Computed values

[DFT (r2SCAN)] Y-Cu-In compound YCu2In (P63/mmc, No. 194): resistivity at 300 K of a square wire 8 nm wide in r2SCAN = 36.9 μΩ cm
[DFT (r2SCAN)] niobium molybdenum nitride NbMoN (P4/nmm, No. 129): resistivity at 300 K of a square wire 8 nm wide in r2SCAN = 24.3 μΩ cm
[DFT (r2SCAN)] calcium zirconium boride CaZrB4 (P6/mmm, No. 191): resistivity at 300 K of a square wire 8 nm wide in r2SCAN = 29.1 μΩ cm
[DFT (r2SCAN)] HfZnAl2 (P4/mmm): resistivity at 300 K of a square wire 8 nm wide in r2SCAN = 23.4 μΩ cm
[DFT (r2SCAN)] sodium palladium hydride NaPdH3 (Pm-3m, No. 221): resistivity at 300 K of a square wire 8 nm wide in r2SCAN = 6.3 μΩ cm
[DFT (r2SCAN)] strontium rhodium hydride Sr2RhH2 (I4/mmm, No. 139): resistivity at 300 K of a square wire 8 nm wide in r2SCAN = 54.8 μΩ cm
[DFT (r2SCAN)] AuCu3-type UIr3: resistivity at 300 K of a square wire 8 nm wide in r2SCAN = 43.4 μΩ cm
[DFT (r2SCAN)] cobalt nickel tin antimonide CoNiSnSb (P3m1, No. 156): resistivity at 300 K of a square wire 8 nm wide in r2SCAN = 15.0 μΩ cm